First-principles data

1. tetragonal Al4Ir5Hf in P4/mmm, #123, +2.25% strain applied along the [001] axis: DFT (r2SCAN) density of states within about 0.2 eV of the Fermi level 0.178 states/eV per atom, energy relative to the unstrained cell 6.421 meV/atom, uniaxial stress, positive in tension 6.399 GPa
2. trigonal Pt2S3Te in P3m1, #156: vdW-DF3-opt2 density of states within about 0.2 eV of the Fermi level 0.284 states/eV per atom